Simulation summary

Cl_O in amorphous In-Ga-Zn-O (In:Ga:Zn = 1:3:2), O position, pre-defect bond distances (Å): 1.84 (Ga), 1.98 (Zn), 2.01 (Ga), 2.16 (Zn) by r2SCAN meta-GGA (remark: a learned potential made the glass; not checked against measurements; one site in one model; a lower form of another sort isn't counted) → ΔE for filling V_O with ½Cl2 (q = 0 → +1, E_F = E_CBM, negative if favorable) -1.15 eV, ΔE for filling V_O with ½Cl2 (q = +2 → +1, E_F = E_CBM, negative if favorable) -0.88 eV
N_O in amorphous In-Ga-Zn-O (In:Ga:Zn = 1:2:1), in place of an O atom that had two Ga neighbors at 1.85 and 1.86 Å and one In neighbor at 2.22 Å by HSE06 hybrid DFT (remark: a learned potential made the glass; not checked against measurements, and a related check on crystals missed; one site in one model; includes a lasting rearrangement of the glass) → ΔE for filling V_O with ½N2 (q = 0 → -1, E_F = E_CBM, negative if favorable) -0.28 eV, ΔE for filling V_O with ½N2 (q = +2 → -1, E_F = E_CBM, negative if favorable) 0.43 eV
nitrogen incorporated in place of oxygen in an amorphous In-Zn-O network (In-to-Zn ratio of 1 to 1), O site with d(O–Zn) = 1.95 Å and d(O–In) = 2.05, 2.11 Å in the defect-free cell by HSE06 hybrid DFT (remark: a learned potential made the glass; not checked against measurements, and a related check on crystals missed; one site in one model) → ΔE for filling V_O with ½N2 (q = 0 → -1, E_F = E_CBM, negative if favorable) 1.00 eV, ΔE for filling V_O with ½N2 (q = +2 → -1, E_F = E_CBM, negative if favorable) 1.06 eV
chlorine incorporated in place of oxygen in an amorphous Ga-Zn-O network (Ga-to-Zn ratio of 2 to 1), in place of an O atom that had two Ga neighbors at 1.82 and 1.84 Å and one Zn neighbor at 1.95 Å by DD-PBE0 (remark: a learned potential made the glass; not checked against measurements; one site in one model; includes a lasting rearrangement of the glass) → ΔE for filling V_O with ½Cl2 (q = 0 → +1, E_F = E_CBM, negative if favorable) -0.37 eV, ΔE for filling V_O with ½Cl2 (q = +2 → +1, E_F = E_CBM, negative if favorable) -2.55 eV
one N atom replacing one O atom in a-InGaZnO4, O site with d(O–Ga) = 1.82 Å and d(O–In) = 2.10, 2.11 Å in the defect-free cell by HSE06 (relaxed in HSE06) (remark: a learned potential made the glass; not checked against measurements, and a related check on crystals missed; one site in one model) → ΔE for filling V_O with ½N2 (q = 0 → -1, E_F = E_CBM, negative if favorable) 0.77 eV, ΔE for filling V_O with ½N2 (q = +2 → -1, E_F = E_CBM, negative if favorable) 0.42 eV
chlorine incorporated in place of oxygen in an amorphous In-Ga-O network (In-to-Ga ratio of 1 to 2), in place of an O atom that had three Ga nearest neighbors at 1.86, 1.87 and 2.06 Å by HSE06 (relaxed in HSE06) (remark: a learned potential made the glass; not checked against measurements; one site in one model; includes a lasting rearrangement of the glass) → ΔE for filling V_O with ½Cl2 (q = 0 → +1, E_F = E_CBM, negative if favorable) -2.29 eV, ΔE for filling V_O with ½Cl2 (q = +2 → +1, E_F = E_CBM, negative if favorable) -2.03 eV
fluorine incorporated in place of oxygen in an amorphous Ga-Zn-O network (Ga-to-Zn ratio of 1 to 1), in place of an O atom that had three Ga nearest neighbors at 1.88, 1.88 and 1.97 Å by HSE06 hybrid DFT (remark: a learned potential made the glass; not checked against measurements; one site in one model) → ΔE for filling V_O with ½F2 (q = 0 → +1, E_F = E_CBM, negative if favorable) -3.74 eV, ΔE for filling V_O with ½F2 (q = +2 → +1, E_F = E_CBM, negative if favorable) -4.75 eV
fluorine incorporated in place of oxygen in an amorphous In-Zn-O network (In-to-Zn ratio of 2 to 1), at the oxygen site with four indium nearest neighbours at 2.10, 2.18, 2.26 and 2.26 Å prior to defect formation by r2SCAN meta-GGA (remark: a learned potential made the glass; not checked against measurements; one site in one model) → ΔE for filling V_O with ½F2 (q = 0 → +1, E_F = E_CBM, negative if favorable) -5.31 eV, ΔE for filling V_O with ½F2 (q = +2 → +1, E_F = E_CBM, negative if favorable) -4.11 eV
fluorine incorporated in place of oxygen in an amorphous In-Ga-O network (In-to-Ga ratio of 3 to 1), oxygen site, original nearest neighbors: Ga 1.97 Å, In 2.12 Å, In 2.19 Å, In 2.32 Å by HISS (remark: a learned potential made the glass; not checked against measurements; one site in one model) → ΔE for filling V_O with ½F2 (q = +2 → +1, E_F = E_CBM, negative if favorable) -4.55 eV
F_O in amorphous In-Ga-Zn-O (In:Ga:Zn = 2:1:2), O site originally coordinated by two Zn at 1.93 and 1.93 Å and two In at 2.16 and 2.22 Å by DD-PBE0 (remark: a learned potential made the glass; not checked against measurements; one site in one model) → ΔE for filling V_O with ½F2 (q = 0 → +1, E_F = E_CBM, negative if favorable) -4.26 eV, ΔE for filling V_O with ½F2 (q = +2 → +1, E_F = E_CBM, negative if favorable) -5.22 eV
one Cl atom replacing one O atom in a-In2O3, at the oxygen site with four indium nearest neighbours at 2.12, 2.15, 2.17 and 2.47 Å prior to defect formation by HSE06 hybrid DFT (remark: a learned potential made the glass; not checked against measurements; one site in one model) → ΔE for filling V_O with ½Cl2 (q = 0 → +1, E_F = E_CBM, negative if favorable) -2.05 eV, ΔE for filling V_O with ½Cl2 (q = +2 → +1, E_F = E_CBM, negative if favorable) -1.27 eV
nitrogen incorporated in place of oxygen in an amorphous In-Zn-O network (In-to-Zn ratio of 1 to 3), site: O, original first shell: 3 Zn at 1.95/2.00/2.03 Å + 1 In at 2.05 Å by DD-PBE0 (remark: a learned potential made the glass; not checked against measurements, and a related check on crystals missed; one site in one model) → ΔE for filling V_O with ½N2 (q = 0 → -1, E_F = E_CBM, negative if favorable) 0.47 eV, ΔE for filling V_O with ½N2 (q = +2 → -1, E_F = E_CBM, negative if favorable) -0.59 eV
N_O in amorphous In-Ga-Zn-O (In:Ga:Zn = 4:1:1), oxygen site, original nearest neighbors: Ga 2.07 Å, In 2.18 Å, In 2.19 Å, In 2.20 Å by HSE06 hybrid DFT (remark: a learned potential made the glass; not checked against measurements, and a related check on crystals missed; one site in one model) → ΔE for filling V_O with ½N2 (q = +2 → -1, E_F = E_CBM, negative if favorable) 2.04 eV
Cl_O in amorphous In-Ga-Zn-O (In:Ga:Zn = 2:3:1), O site, original bond lengths Ga–O 1.86 Å, Zn–O 2.05 Å, In–O 2.10 and 2.30 Å by DD-PBE0 (remark: a learned potential made the glass; not checked against measurements; one site in one model) → ΔE for filling V_O with ½Cl2 (q = 0 → +1, E_F = E_CBM, negative if favorable) -0.46 eV, ΔE for filling V_O with ½Cl2 (q = +2 → +1, E_F = E_CBM, negative if favorable) -0.64 eV
F on O's site in amorphous In-Ga-Zn oxide (In:Ga:Zn = 2:1:1), mean over sites by HSE06 (relaxed in HSE06) (remark: a learned potential made the glass; not checked against measurements) → ΔE for filling V_O with ½F2 (q = 0 → +1, E_F = E_CBM, negative if favorable) -4.35 eV, ΔE for filling V_O with ½F2 (q = +2 → +1, E_F = E_CBM, negative if favorable) -4.51 eV
N_O in amorphous In-Ga-Zn-O (In:Ga:Zn = 1:4:1), threefold O site in the pristine host, with Ga at 1.91 Å, Zn at 1.92 Å and In at 2.44 Å by DD-PBE0 (remark: a learned potential made the glass; not checked against measurements, and a related check on crystals missed; one site in one model) → ΔE for filling V_O with ½N2 (q = 0 → -1, E_F = E_CBM, negative if favorable) -1.04 eV, ΔE for filling V_O with ½N2 (q = +2 → -1, E_F = E_CBM, negative if favorable) -1.69 eV
F_O in amorphous In-Ga-Zn-O (In:Ga:Zn = 5:1:6), in place of an O atom that had three In nearest neighbors at 2.14, 2.20 and 2.21 Å by HSE06 (relaxed in HSE06) (remark: a learned potential made the glass; not checked against measurements; one site in one model) → ΔE for filling V_O with ½F2 (q = 0 → +1, E_F = E_CBM, negative if favorable) -4.24 eV, ΔE for filling V_O with ½F2 (q = +2 → +1, E_F = E_CBM, negative if favorable) -3.98 eV
F on O's site in amorphous In-Zn oxide (In:Zn = 1:2), at an O site originally bonded to Zn at 1.95 Å, Zn at 2.03 Å, In at 2.12 Å, In at 2.51 Å by r2SCAN meta-GGA (remark: a learned potential made the glass; not checked against measurements; one site in one model) → ΔE for filling V_O with ½F2 (q = 0 → +1, E_F = E_CBM, negative if favorable) -4.99 eV, ΔE for filling V_O with ½F2 (q = +2 → +1, E_F = E_CBM, negative if favorable) -4.16 eV
nitrogen incorporated in place of oxygen in an amorphous In-Ga-O network (In-to-Ga ratio of 2 to 1), at the oxygen site with four indium nearest neighbours at 2.14, 2.16, 2.20 and 2.38 Å prior to defect formation by HSE06 (relaxed in HSE06) (remark: a learned potential made the glass; not checked against measurements, and a related check on crystals missed; one site in one model) → ΔE for filling V_O with ½N2 (q = 0 → -1, E_F = E_CBM, negative if favorable) 0.56 eV, ΔE for filling V_O with ½N2 (q = +2 → -1, E_F = E_CBM, negative if favorable) 0.21 eV
nitrogen incorporated in place of oxygen in an amorphous In-Zn-O network (In-to-Zn ratio of 5 to 1), oxygen site, original nearest neighbors: Zn 2.07 Å, In 2.16 Å, In 2.19 Å, In 2.33 Å by r2SCAN meta-GGA (remark: a learned potential made the glass; not checked against measurements, and a related check on crystals missed; one site in one model) → ΔE for filling V_O with ½N2 (q = 0 → -1, E_F = E_CBM, negative if favorable) 0.76 eV, ΔE for filling V_O with ½N2 (q = +2 → -1, E_F = E_CBM, negative if favorable) 2.62 eV
fluorine incorporated in place of oxygen in an amorphous In-Ga-O network (In-to-Ga ratio of 1 to 1), in place of an O atom that had two Ga neighbors at 1.84 and 1.86 Å and one In neighbor at 2.08 Å by HISS (remark: a learned potential made the glass; not checked against measurements; one site in one model) → ΔE for filling V_O with ½F2 (q = 0 → +1, E_F = E_CBM, negative if favorable) -4.62 eV, ΔE for filling V_O with ½F2 (q = +2 → +1, E_F = E_CBM, negative if favorable) -4.30 eV
F_O in amorphous In-Ga-Zn-O (In:Ga:Zn = 3:2:1), in place of an O atom that had three In nearest neighbors at 2.08, 2.13 and 2.27 Å by HISS (remark: a learned potential made the glass; not checked against measurements; one site in one model) → ΔE for filling V_O with ½F2 (q = 0 → +1, E_F = E_CBM, negative if favorable) -4.30 eV, ΔE for filling V_O with ½F2 (q = +2 → +1, E_F = E_CBM, negative if favorable) -5.45 eV
F_O in amorphous In-Ga-Zn-O (In:Ga:Zn = 1:3:6), in place of an O atom that had two Ga neighbors at 1.82 and 1.83 Å and one Zn neighbor at 1.98 Å by HISS (remark: a learned potential made the glass; not checked against measurements; one site in one model) → ΔE for filling V_O with ½F2 (q = 0 → +1, E_F = E_CBM, negative if favorable) -3.62 eV, ΔE for filling V_O with ½F2 (q = +2 → +1, E_F = E_CBM, negative if favorable) -5.89 eV
nitrogen incorporated in place of oxygen in an amorphous Ga-Zn-O network (Ga-to-Zn ratio of 1 to 2), oxygen site, original nearest neighbors: Ga 1.92 Å, Zn 1.96 Å, Zn 1.99 Å, Zn 2.09 Å by HSE06 hybrid DFT (remark: a learned potential made the glass; not checked against measurements, and a related check on crystals missed; one site in one model) → ΔE for filling V_O with ½N2 (q = 0 → -1, E_F = E_CBM, negative if favorable) 0.10 eV, ΔE for filling V_O with ½N2 (q = +2 → -1, E_F = E_CBM, negative if favorable) -0.62 eV
Cl_O in amorphous In-Ga-Zn-O (In:Ga:Zn = 4:2:3), avg. over sites by HSE06 (relaxed in HSE06) (remark: a learned potential made the glass; not checked against measurements) → ΔE for filling V_O with ½Cl2 (q = 0 → +1, E_F = E_CBM, negative if favorable) -1.48 eV, ΔE for filling V_O with ½Cl2 (q = +2 → +1, E_F = E_CBM, negative if favorable) -1.31 eV
N_O in amorphous In-Ga-Zn-O (In:Ga:Zn = 10:1:1), at the oxygen site with four indium nearest neighbours at 2.09, 2.15, 2.26 and 2.42 Å prior to defect formation by DD-PBE0 (remark: a learned potential made the glass; not checked against measurements, and a related check on crystals missed; one site in one model) → ΔE for filling V_O with ½N2 (q = 0 → -1, E_F = E_CBM, negative if favorable) 0.63 eV, ΔE for filling V_O with ½N2 (q = +2 → -1, E_F = E_CBM, negative if favorable) 0.25 eV
F_O in amorphous In-Ga-Zn-O (In:Ga:Zn = 1:1:2), former O site (originally 3 × Zn at 1.93/2.01/2.11 Å, 1 × In at 2.08 Å) by HSE06 (relaxed in HSE06) (remark: a learned potential made the glass; not checked against measurements; one site in one model) → ΔE for filling V_O with ½F2 (q = 0 → +1, E_F = E_CBM, negative if favorable) -3.53 eV, ΔE for filling V_O with ½F2 (q = +2 → +1, E_F = E_CBM, negative if favorable) -4.40 eV
one N atom replacing one O atom in a-Ga2O3, in place of an O atom that had three Ga nearest neighbors at 1.83, 1.93 and 1.95 Å by DD-PBE0 (remark: a learned potential made the glass; not checked against measurements, and a related check on crystals missed; one site in one model) → ΔE for filling V_O with ½N2 (q = 0 → -1, E_F = E_CBM, negative if favorable) -2.00 eV, ΔE for filling V_O with ½N2 (q = +2 → -1, E_F = E_CBM, negative if favorable) -4.27 eV